We ran harmonic transition-state theory on RPBE//rev-vdW-DF2 on the reaction Al(N(CH3)2)3* → Al(N(CH3)2)2* + N(CH3)2* on Al-terminated θ-CuAl2(001) precovered with 1.1 iPr-amd per nm² (1.83 nm² cell, iPr-amd: N,N'-diisopropylacetamidinate) (remark: the surface itself rearranges; may be too fast, as any rise to the separated fragments isn't counted) and found that its decadic logarithm of the forward rate coefficient in s⁻¹ at 200 °C is 3.4, its decadic logarithm of the forward rate coefficient in s⁻¹ at 300 °C is 5.2 and its decadic logarithm of the forward rate coefficient in s⁻¹ at 400 °C is 6.5.
When a shorted capacitor of polar (Pca21) Hf0.5Zr0.5O2 (001) between Mo(110) electrodes (8 cation planes thick, ordered alloy, bcc Mo strained to fit the film, abrupt single-domain model, polarization counted from cubic fluorite, with 1/2 O added and 1/2 H added for each outermost cation at its top interface, polarized toward the top interface) is calculated with TASK on r2SCAN+rVV10 geometries (remark: not checked against measurements), the top-interface n-type SBH change from its stoichiometric value is 0.03 eV.
When the reaction N2H4 → NHNH2* + H* (dissociative adsorption) on adsorbate-free GaN(10-10) (0.99 nm² surface cell) is calculated with ωB97M-V//r2SCAN+rVV10 (remark: r2SCAN+rVV10 missed its lab check on barriers), the barrier height referenced to the adsorbed state is 0.22 eV, the transition state energy with respect to the isolated reactants is -1.84 eV and the reverse barrier height Eb,rev is 0.79 eV.
When V_Ga near the interface of SiO2 with the (1-100) face of GaN (0.6 Å deep in GaN from interface 2, site coordinated by 3 N and 1 O) is calculated with HSE06 (remark: one site in one model; includes a wider rearrangement of the stack; the carrier is trapped on other atoms nearby; not converged with the cell's size; this method missed its lab check), the (+1/0) charge transition level above the VBM of amorphous SiO2 is 3.76 eV and the E_CBM(a-SiO2) − ε(+1/0) is 3.71 eV.